Calculated properties

| formula | symmetry | case | method | remark | result |
|---|---|---|---|---|---|
| beta-silicon nitride | P6$_{3}$/m | oxygen at the nitrogen position, N site type: 3 × Si at mean 1.73 Å, spin polarization 1 μB at q = 0 and 0 μB at q = -1 | HSE06 hybrid DFT | one charge is never the lowest (negative U); such values missed their lab check | energy released on relaxing charge state 0 from the equilibrium geometry of charge state -1 to its own 1.25 eV; dimensionless Huang–Rhys coupling constant S for the defect relaxing in charge state 0 from its charge -1 geometry 24; effective vibrational energy ħΩ of the charge 0 state along the 0/-1 configuration coordinate 47 meV; energy released on relaxing charge state -1 from the equilibrium geometry of charge state 0 to its own 1.29 eV; dimensionless Huang–Rhys coupling constant S for the defect relaxing in charge state -1 from its charge 0 geometry 24; effective vibrational energy ħΩ of the charge -1 state along the 0/-1 configuration coordinate 48 meV |
| aqueous conversion of [In(CH2N5)(CH3N5)(OH)(H2O)3]⁺ (octahedral, singlet, ligand bound by 2 ring N, protonated at ring N) to [In(CH3N5)2(OH)2(H2O)2]⁺ (octahedral, singlet, ligand bound by 2 ring N, protonated at ring N ×2) | - | balanced by liquid water; ligand, in any protonation state: 5-aminotetrazolate | PBE0-D3(BJ)/SMD//B3LYP-D4 with no outer waters | not checked against measurements | standard-state Gibbs free energy change (25 °C) -2.5 kJ/mol |
| amorphous Cu$_{50}$Ta$_{50}$ with one added Cu atom | - | largest-void insertion with ionic relaxation, mean of the per-site values | r2SCAN meta-GGA | this method missed its lab check; a learned potential made the glass; single hops understate the barrier to diffusion | lowest single-hop migration barrier 0.92 eV |
| aqueous cleavage of the Sn-O bond of Sn(OH)3-OGa(OH)2(H2O) (a cluster model of an oxide of In, Ga, Zn or Sn, such as IGZO or ITO) by HF2⁻ | - | microsolvated by 3 extra waters, 1 mol/L etchant, metal binds the entering ligand first | LC-ωPBE-D3(BJ)/SMD//B3LYP-D4 | this method missed its lab check; includes the metal's uptake of water; the metal may hold too few waters; forms with a further bridge, which can be much lower, were left out | free energy of the pre-reaction complex with respect to the isolated reactants at 25 °C -57.3 kJ/mol; first transition-state free energy referenced to the reactants at infinite separation (tin–fluorine bond formation, 25 °C) -11.1 kJ/mol; Gibbs energy with respect to the infinitely separated reactants of the intermediate with the bond intact and a new group other than water coordinated to the metal at 25 °C -81.4 kJ/mol; free energy of the second transition state (Sn–O bond breaking) relative to the isolated reactants at 25 °C -36.9 kJ/mol; free energy of the product complex with respect to the isolated reactants at 25 °C -91.6 kJ/mol |
| polar orthorhombic (Pca21) HfO2 with Gd on 3.12% of the cation sites, Sc on 3.12% of the cation sites and compensating vacancies on 1.56% of the O sites | - | stress-free, one quasi-random Hf30GdScO63 cell, lowest unconstrained path found for polarization reversal in 32 formula units | DFT (PBEsol) | not checked against measurements | polarization switching barrier 48.0 meV per formula unit |
| transition state in the aqueous cleavage of the Ga-N bond of Ga(OH)2(H2O)-NHGa(OH)2(H2O) (a cluster model of GaN) by water (helped by NH3) | - | 3 further explicit waters, etchant at 1 mol/L, hydrolysis; at this point: Ga-N breaks | B3LYP-D4/C-PCM | - | Ga(central)–N(leaving) bond length 2.877 Å; modulus of the imaginary frequency ω$_{i}$ 109 cm⁻¹ |
| a-HfO$_{2}$ slab with 6.7 surface OH per nm² | - | reaction O-H* + PH2(tBu) → O-PH(tBu)* + H2 (PH2(tBu) = (tert-butyl)phosphine), 1.19 nm² supercell, gas pressure 10 Pa | transition-state theory on rev-vdW-DF2//r²SCAN+rVV10 | this method missed its lab check on sticking probabilities; one patch of a glass that a learned potential made; other bonds change too; with estimated vibrations | Arrhenius activation energy of the surface reaction starting from the adsorbed state at 250 °C 2.07 eV; log10 k$_{fwd}$ (k$_{fwd}$ in s⁻¹, adsorbed reactant) at 250 °C -8.3; common logarithm of the rate coefficient for the reverse process (per second) at 250 °C 7.8; log10 of the probability of reaction per gas-surface collision at 250 °C -18.0 |
| amorphous InGaZnO$_{4}$ quenched at 3 K/ps | - | Ga atom (bonded to 4 O; 2.25 Å from the defect) at interstitial H (charge -1; as a hydroxyl; nearest metals Ga at 2.2 Å, In at 2.5 Å, Zn at 2.6 Å, Ga at 2.7 Å and Ga at 2.8 Å) | LAK on r²SCAN geometries | such values missed their lab check; a learned potential made the glass; it may ionize in a larger cell; metals trap two of the electrons, and in HSE06 such forms are almost never as stable as charge +1; includes a lasting rearrangement of the glass | ⁷¹Ga quadrupolar coupling constant C_Q 9.3 MHz |
| alpha-alumina | - | pair made of an oxygen interstitial and an oxygen interstitial, charge -1, spin 1/2, about C1 symmetry, nucleus: O with 3 Al at 1.82 to 1.92 Å and 1 O at 1.90 Å, part of the defect, 1.9 Å from the atom with the most spin | HSE06 hybrid DFT | this charge is never the stable one | oxygen-17 hyperfine interaction tensor eigenvalue closest to zero 21.7 MHz; intermediate-magnitude principal value of the ¹⁷O hyperfine tensor 22.3 MHz; largest-magnitude principal value of the ¹⁷O hyperfine tensor -213 MHz; core-polarisation term of the isotropic ¹⁷O HFCC 66.1 MHz |
| Zn-Si co-doped wurtzite Al$_{0.67}$Sc$_{0.33}$N with 8.33% Zn and 8.33% Si on the cation sites | - | zero external stress, random alloy modelled by one Al$_{24}$Sc$_{16}$Si$_{4}$Zn$_{4}$N$_{48}$ SQS | HSE06 hybrid DFT | - | static relative permittivity ε$_{r}$ normal to c at constant strain 9.65; clamped static relative permittivity along the c axis 13.57 |
| bare C54-TiSi2(001) | - | N atom (bonded to 2 Si and 2 Ti of the surface) of adsorbed atomic N, coverage 0.64 per nm² | RPBE ΔSCF on r²SCAN+rVV10 geometries | not checked against measurements; the thin slab distorts; the surface is metastable, as it has a lower form | XPS chemical shift of N 1s vs. N bonded to 3 H in NH$_{3}$(g) (adsorbate-free surface work function added) -5.11 eV |
| CuAl2 | I4/mcm | Ge on Al's site, rich limits set by the pure elements or spontaneous vacancies, ignoring other compounds | RPBE on r²SCAN geometries | not checked against measurements | Ge impurity formation energy in the Cu-rich limit, referenced to bulk Ge 0.15 eV; Ge impurity formation energy in the Al-rich limit, referenced to bulk Ge 0.38 eV |